DFT results

Calculations on an I atom (bonded to Hf; one of 4 alike) of intact adsorbed HfI4 on dehydrated amorphous SiO$_{2}$ with strained, exposed Si sites and 1.4 free OH/nm² (0.69 nm⁻² coverage) with HSE06 ΔSCF on r2SCAN+rVV10 geometries (remark: not checked against measurements; one small patch, and a learned potential made the glass; the surface is metastable, as it has a lower form; at best metastable, as a reacted form is lower) yield a core-level I 3d5/2 binding-energy shift (relative to I bonded to Hf in gaseous HfI4) of -1.16 eV. Calculations on an I atom (bonded to 3 Ir of the surface) of reacted HI (split into I (on Ir) and H (on Ir)) on Ir(111) (clean surface) (0.98 nm⁻² coverage) with PBEsol ΔSCF on r2SCAN+rVV10 geometries (remark: not checked against measurements; other products may be lower) yield a core-level I 3d5/2 binding-energy shift (relative to I bonded to H in gaseous HI, after adding the adsorbate-free surface's work function) of -1.92 eV.